Calculated properties

KLaC$_2$O$_6$ (Cm) was studied in DFT (PBEsol), where its bulk modulus equals 37 GPa.

the (11-20) Si$_2$CGe surface (R3m) (10.1 Å thin film) was studied in DFT (PBEsol), where its distance between the film's outermost nuclei equals 10.20 Å and its shortest distance between two atoms equals 1.827 Å.

Within DFT (PBEsol), $\mathrm{Al_{Sb}}^{×}$ in AlSb (F-43m) (cell size N$_{atoms}$ = 32) is found to have a calculated widest gap near the Fermi level of 0.883 eV and a calculated gap between filled and empty levels of 0.000 eV. In the lab, undoped AlSb (sphalerite, F-43m) shows a band gap of 1.58 eV (300 K, indirect).

the (110) fluorite-type LuH$_2$ surface (8.8 Å thin film) was studied in DFT-LDA, where its work function equals 2.27 eV.

Within PET-MAD-S 1.6+D3(BJ) (machine-learned potential), SnSi$_4$Ge$_5$ (I-4) is found to have a shear modulus (Hill average) of 42.65 GPa, a Young's modulus (Hill average) of 107.3 GPa, an elastic constant C11 of 122.1 GPa, an elastic constant C12 of 45.21 GPa, an elastic constant C13 of 53.52 GPa and an elastic constant C33 of 116.1 GPa.

the (10-10) HfN surface (P6$_3$/mmc) (13.6 Å thin film) was studied in AM05, where its work function equals 3.06 eV. As measured, HfN (Fm-3m) has a work function of 3.7 eV.

In$_3$Al$_6$CN$_8$ (P1) (mid pair) was studied in r2SCAN meta-GGA (remark: doubtful: the reference from which the result counts may be unsound), where its interaction energy of the pair (negative for attraction) equals -0.219 eV.

$\mathrm{V_{Cu}}^{×}$ in Ba$_2$CuHgS$_4$ (P4/mmm) (32-site supercell, all Δμ = 0 relative to the elemental phases) was studied in r2SCAN meta-GGA, where its formation energy equals 0.91 eV.